Simulation summary

[r2SCAN] LuV6Sn6 (P6/mmm): formation energy = -0.2 eV/atom
[r2SCAN] tetragonal Ta4GeB (P4/mcc): formation energy = -0.5 eV/atom
[r2SCAN] rhombohedral Ba2Pd7 (R-3m): formation energy = -0.5 eV/atom
[r2SCAN] Sc4RuIr (P4/mmm): formation energy = -0.6 eV/atom
[r2SCAN] LaTaN2 (Pnma): formation energy = -1.5 eV/atom
[r2SCAN] monoclinic CaZnIrO5 (C2/c): formation energy = -1.6 eV/atom
[r2SCAN+rVV10] tetragonal Y5Sb4Te (I4/mmm): formation energy = -1.5 eV/atom
[r2SCAN] HfZr6Bi2 (P-62m): formation energy = -0.2 eV/atom
[r2SCAN+rVV10] hexagonal LaAg3(CN)6·3H2O (P63/mcm): formation energy = -0.4 eV/atom
[r2SCAN+rVV10] monoclinic K2SrPbCl6 (P21/c): formation energy = -2.2 eV/atom
[r2SCAN] rhombohedral Ce2Ni5Zn2 (R-3m): formation energy = -0.3 eV/atom
[r2SCAN] tetragonal Ba2IrPt3Ge4 (P-4m2): formation energy = -0.7 eV/atom
[r2SCAN] orthorhombic Y2Ga2GeSi (Amm2): formation energy = -0.6 eV/atom
[r2SCAN+rVV10] trigonal HgInI (P3m1): formation energy = -0.3 eV/atom
[r2SCAN] monoclinic SrAgP2O7 (P21/c): formation energy = -2.3 eV/atom
[r2SCAN+rVV10] monoclinic C15H16INO3 (P21): formation energy = -0.2 eV/atom
[r2SCAN+rVV10] monoclinic Y3ZnTe (C2/m): formation energy = -0.8 eV/atom
[r2SCAN] tetragonal Ca2MgPd4P3 (P-4m2): formation energy = -0.9 eV/atom
[r2SCAN+rVV10] monoclinic C12H12CdI2N2 (C2/c): formation energy = -0.1 eV/atom
[r2SCAN+U] orthorhombic Ba2Y2CuPtO8 (Pnma): formation energy = -2.6 eV/atom
[r2SCAN+U] monoclinic Cs3NpCl6 (C2/m): formation energy = -2.4 eV/atom
[r2SCAN+rVV10] trigonal KLiRhCl6 (P312): formation energy = -1.4 eV/atom
[r2SCAN] orthorhombic Sr3Cu2Al9 (Immm): formation energy = -0.2 eV/atom
[r2SCAN+rVV10] tetragonal Sr2Ca4Bi3F2 (I4/mmm): formation energy = -1.9 eV/atom
[r2SCAN] monoclinic Ce2Th3PuP6 (C2/m): formation energy = -1.7 eV/atom
[r2SCAN] orthorhombic Sc2Ag3Ga2 (Cmmm): formation energy = -0.3 eV/atom
[r2SCAN+rVV10] C14H18Cl4MoN2 (C2/m): formation energy = -0.3 eV/atom
[r2SCAN] La4Rh2Sn (Cc): formation energy = -0.7 eV/atom
[r2SCAN] monoclinic Y6PtS5 (C2/m): formation energy = -2.1 eV/atom
[r2SCAN+rVV10] PtHBr (Ama2): formation energy = -0.2 eV/atom
[r2SCAN] NaNpS2 (R-3m): formation energy = -1.9 eV/atom
[r2SCAN] tetragonal Zr8RhPd3 (P4/mmm): formation energy = -0.5 eV/atom